Computed values

At the rigid-ion Morse (force field) level, TiCoLi2O4 (P-1) shows a volume of 9.1 Å3/atom.